First-principles data

formula, symmetry, system, functional, remark, result
amorphous Ga2O3, -, "Ga atom (with a share of the trapped electrons; neighbours O at 1.90, 1.92 and 1.93 Å; nearest metal Ga at 2.42 Å; 1.56 Å from the defect) at an O vacancy with one H 2.1 Å away (charge -1; as H on metal; the missing O was bonded to 3 Ga; the metals nearest to the vacant site are Ga at 1.4 Å, Ga at 1.6 Å, Ga at 2.2 Å, Ga at 3.2 Å and Ga at 3.6 Å)", r2SCAN ΔSCF, "not checked against measurements; a learned potential made the glass; metals trap two of the electrons; without the cell's charged background, about 0.2 eV higher per unit of positive charge", Ga 2p XPS binding energy shift vs. the mean over Ga atoms in the defect-free film -0.49 eV
rutile (titania), -, "Tc_{Ti}, net spin 2 μB at charge +1 and 3 μB at charge 0", HSE06, depends on the cell's size; the host also self-traps holes; such energies were too low in their lab check, "photon energy of vertical emission on hole capture at charge 0, if radiative 0.59 eV; Franck-Condon photoionization energy for hole release from charge +1 2.45 eV"
HfO2 (hafnium dioxide), Pca21, "V_{O}-Y_{Hf} complex, charge 0, spin 1/2, on the O site with 3 Hf at a mean 2.10 Å, about C1 symmetry, nucleus: Hf with 7 O at 2.04 to 2.26 Å, 3.51 Å from the atom with the most spin", HSE06, the electron may be partly the host's own, spin density integrated over the atom's Voronoi cell 0.005 electrons; l = 0 projected spin population in the atom's PAW sphere 0.001 electrons; atomic d spin population ρd (PAW sphere) 0.004 electrons
H-terminated Ge(001)-(2×1), -, "reaction GeCl2(g) + H* → GeHCl2* (insertion in a surface bond) at a surface Sn atom next to Ge, 2.56 nm² cell", transition-state theory on RPBE//r2SCAN+rVV10, not checked against measurements, log10 of the rate in s⁻¹ per unoccupied site for gas-phase reactant at 1 Torr crossing the barrier at 300 °C -7.2; log10 of the rate in s⁻¹ per unoccupied site for gas-phase reactant at 1 Torr crossing the barrier at 400 °C -5.9; log10 of the rate in s⁻¹ per unoccupied site for gas-phase reactant at 1 Torr crossing the barrier at 500 °C -5.0
the reaction CH2CHCCH* → CHCHCCH* + H* on Al-terminated NiAl(100), -, -, harmonic transition-state theory on r2SCAN+rVV10//rev-vdW-DF2, the same calculation in rev-vdW-DF2 missed its lab check on barriers, "200 °C forward rate constant, log10(k/s⁻¹) 1.5; 300 °C forward rate constant, log10(k/s⁻¹) 3.6; 400 °C forward rate constant, log10(k/s⁻¹) 5.1; log10 of the reverse rate constant in s⁻¹ at 300 °C, per site at unit coverages 3.3; base-10 logarithm of the reactive sticking coefficient at 300 °C 0.0"
interstitial oxygen near the interfaces of SiO2 on the polar basal faces of 4H-SiC, -, "0.4 Å into the amorphous SiO2 from interface 2, the C face, (000-1), of 4H-SiC against SiO2, bonded to 1 C + 1 Si at charge +1, bonded to 3 Si at charge -2", HSE06, one site in one model; a metastable level; this method missed its lab check; includes rebonding, "optical charge-transition level from charge -1 to -2, relative to the 4H-SiC VBM 3.74 eV; lattice relaxation energy following the vertical -1 → -2 transition 1.01 eV; optical charge-transition level from charge -2 to -1, relative to the 4H-SiC VBM 0.58 eV; lattice relaxation energy following the vertical -2 → -1 transition 2.16 eV; configuration-coordinate difference ΔQ between the -1 and -2 charge states 6.4 amu^½ Å"
"lone C ad-atom directly on InP(110), with no layer in between", -, -, rev-vdW-DF2, "the same calculation in r2SCAN+rVV10 missed its lab check on barriers; the adatom is only metastable, as it can enter the surface; the adatom is metastable, as it's lower once it enters or rearranges the surface; it may sink or react before it hops; the saddle lies beneath the surface", Ea for hopping along the second-fastest diffusion direction 1.366 eV
4H-SiC(11-20) + 0.9 HCl/nm² (adsorbed on the bare surface), -, 1.07 nm² cell, r2SCAN+rVV10, -, average Bader charge on added H atoms coordinated to 1 C 0.05 e; mean H-C bond distance for added H coordinated to 1 C 1.098 Å
β-Si3N4, P63/m, "Mg on Si's site next to P on Si's site, charge 0, spin 1/2, about C1 symmetry, nucleus: P with 4 N at 1.57 to 1.69 Å, part of the defect, 3.56 Å from the atom with the most spin", HSE06, the isotropic part lacks core polarization, smallest-magnitude principal value of the ³¹P hyperfine tensor -3.15 MHz; median-magnitude eigenvalue of A(³¹P) -5.50 MHz; largest-magnitude principal value of the ³¹P hyperfine tensor -5.88 MHz
one Co atom adsorbed on two epitaxial Co monolayers constrained to the in-plane lattice of their Rh(111) substrate, -, -, transition-state theory on RPBE with PBEsol's prefactor, "not checked against measurements; it's partly embedded in the top layer; the added element's arrangement is assumed; only a scale, as the barrier is under 3 kT", k_hop per path along the easiest direction (T = 250 °C) 4.1e+11 s⁻¹; k_hop per path along the easiest direction (T = 400 °C) 7.7e+11 s⁻¹
ordered Hf0.5Zr0.5O2, Pc, "S_{O}, polar orthorhombic phase, Hf and Zr in alternate (001) planes, charge +2, at a 3-fold site of O, C1 symmetry, atom: the defect's S, with 1 O, 2 Hf and 2 Zr as neighbours", r2SCAN, -, largest eigenvalue of the on-site force-constant matrix (all other atoms held fixed) 31.3 eV/Å²; second-largest eigenvalue of the single-atom Hessian (all other atoms frozen) 19.5 eV/Å²; on-site force constant along the softest direction (all other atoms fixed) 11.2 eV/Å²
gaseous MoCl(NH2), -, name: amidochloromolybdenum, G0W0@ωB97X-D3(BJ)//ωB97X-D3(BJ), not checked against measurements, "BE of occupied level 7 (levels counted from the highest, degeneracies grouped) 11.3 eV; BE of occupied level 8 (levels counted from the highest, degeneracies grouped) 11.7 eV; BE of occupied level 9 (levels counted from the highest, degeneracies grouped) 12.0 eV; BE of occupied level 10 (levels counted from the highest, degeneracies grouped) 12.2 eV; BE of occupied level 11 (levels counted from the highest, degeneracies grouped) 13.9 eV; BE of occupied level 12 (levels counted from the highest, degeneracies grouped) 14.3 eV"
bixbyite indium sesquioxide, Ia-3, "N_{O}-Mg_{In} complex, charge +1, spin 1/2, on the In site with 6 O at a mean 2.19 Å, about C1 symmetry, nucleus: In with 5 O at 2.08 to 2.20 Å, 3.06 Å from the atom with the most spin", HSE06, the isotropic part lacks core polarization, ¹¹⁵In HFC tensor principal value closest to zero -19.6 MHz; ¹¹⁵In A-tensor principal component (middle in magnitude) -23.4 MHz; A(¹¹⁵In) principal value (largest in magnitude) -24.0 MHz
Pd2Si (palladium silicide), P-62m, "C diffusing interstitially, in the fastest direction, along [001]", r2SCAN + harmonic transition-state theory, "not checked against measurements; one saddle of the network is mostly a move of host atoms, with an assumed prefactor; one hop wasn't confirmed by a DFT saddle, so a barrier may be higher", base-10 logarithm of the diffusivity D (m²/s) at 100 °C -24.3; base-10 logarithm of the diffusivity D (m²/s) at 400 °C -16.3; base-10 logarithm of the diffusivity D (m²/s) at 800 °C -12.6; activation energy for diffusion from the Arrhenius slope at 400 °C 1.33 eV; log₁₀[D₀/(m² s⁻¹)] at 400 °C -6.4
cation–anion co-doped tetragonal ZrO2 (P42/nmc) with V on 3.12% of cation sites and N on 1.56% of anion sites, -, "stress-free, one quasi-random Zr31VO63N cell", r2SCAN+rVV10, this method missed its lab check, "average clamped static dielectric constant 45.8; lowest principal static dielectric constant at constant strain 19.1; ε2^S (static, ε1^S ≤ ε2^S ≤ ε3^S, principal values) 58.4; largest principal static dielectric constant at fixed strain 59.9"
surface reaction CH2OH* → CH2* + OH* on tetragonal MoSi2(110) (Mo/Si termination), -, -, r2SCAN+rVV10//rev-vdW-DF2, not checked against measurements, reaction energy with each species adsorbed separately -1.46 eV
gaseous AsH2Cl, -, name: chloroarsine, G0W0@ωB97X-D3(BJ)//ωB97X-D3(BJ), not checked against measurements, "BE of occupied level 6 (levels counted from the highest, degeneracies grouped) 20.5 eV; BE of occupied level 7 (levels counted from the highest, degeneracies grouped) 25.4 eV"
pristine AlN(10-10), -, "ordered monolayer of the phosphonic acid C12H24F3O3P (R-PO(OH)2 → RPO3H* + H*, R = 12,12,12-trifluorododecyl, H* on a surface anion), 3.24 molecules per nm², 1 per cell", r2SCAN+rVV10 on rev-vdW-DF2 geometries, "not checked against measurements; protons moved, so the layer isn't quite the equation's product", "ΔE_rxn per molecule (vs uncoated surface + gas, negative if favourable) -7.87 eV"
galena (lead sulphide), Fm-3m, W_{Pb}, DD-RSH-CAM, a charge may not be stable; a further charge may be stable; this method missed its lab check, highest stable charge state 4 e
a-GaZnO (Ga:Zn = 5:1), -, "O atom (bonded to 2 Ga and 1 Zn; 2.73 Å from the defect) at interstitial H (charge -1; as H on metal; nearest metals Zn at 1.6 Å, Ga at 1.8 Å, Ga at 2.7 Å, Ga at 2.8 Å and Ga at 2.8 Å)", r2SCAN, "not checked against measurements; a learned potential made the glass; usually not the lowest form at this charge; without the cell's charged background, about 0.2 eV higher per unit of positive charge; with the core hole its sign may differ", "ΔEB(O 1s, initial state) with respect to the pristine-film O average -0.03 eV; initial-state oxygen 1s core-electron binding energy minus that of the same atom without the defect -0.12 eV"
a-SiO2 surface at a coverage of 4.1 OH/nm², -, "band of the Si-O stretch of O bonded to Hf and Si (the lower in wavenumber of 2 such; 3 modes per cell) at the reacting site after the step O-H* + (O)2Hf(NEtMe)2* → (O)3Hf(NEtMe)* + HNEtMe (earlier: Hf(NEtMe)4 binds at O-H and loses NEtMe as HNEtMe, then the grafted group loses NEtMe as HNEtMe to another O-H), 1.5 nm² cell", r2SCAN+rVV10, "such values missed their lab check in r2SCAN+rVV10; one small patch, and a learned potential made the glass; the product may have lower forms", intensity-weighted mean harmonic frequency 965 cm^-1; harmonic frequency with H replaced by D 904 cm^-1
underdense amorphous InGaZnO4 of density 5.53 g/cm³, -, "Ga atom (neighbours O at 1.82, 1.84 and 1.96 Å; nearest metal Zn at 2.72 Å; 1.62 Å from the defect) with the most spin in its sphere at an O vacancy with one H 2.3 Å away (charge 0; as H on metal; the missing O was bonded to 1 Ga and 2 Zn; the metals nearest to the vacant site are Ga at 1.6 Å, Zn at 2.0 Å, Zn at 2.7 Å, Ga at 3.0 Å and Ga at 3.7 Å)", r2SCAN, a learned potential made the glass; the structure isn't a minimum in HSE06; it may ionize in a larger cell; this form is never the stable one in HSE06, site-projected s spin magnetisation (PAW sphere) 0.122 electrons; np↑ − np↓ within the atomic PAW sphere 0.107 electrons; nd↑ − nd↓ in the atom's PAW sphere 0.003 electrons
diffusion of the pair of substitutional W and a vacancy on Al sites along the Σ5 (310)[001] symmetric tilt grain boundary in CsCl-type IrAl, -, -, RPBE, not checked against measurements; not relaxed in its magnetic state, segregation energy of the defect from the IrAl lattice interior (negative = trapped at the boundary) -1.29 eV
diffusion of the pair of substitutional As and a vacancy on Si sites along the Σ11 (113)[1-10] symmetric tilt grain boundary in fluorite CoSi2, -, -, r2SCAN, not checked against measurements; a lower path may exist, "migration barrier along [1-10] 2.12 eV; migration barrier along [33-2] 2.61 eV; minimum migration barrier over directions, relative to the bulk value 0.11 eV; migration barrier in the easiest direction minus the bulk's, plus the segregation energy -1.63 eV"